Simulation summary

formula; space group; system; theory; surface energy σ [J/m^2]
Ti3O; P-31c; (11-24) surface; r2SCAN; 2.21
ottemannite Sn2S3; Pnma; (101) slab; r²SCAN+rVV10; 0.29
PbZrF6; C2/m; (021) surface; r2SCAN; 0.38
zirconium chromium antimonide Zr5CrSb2; I4/mcm; (100) slab; r2SCAN; 1.29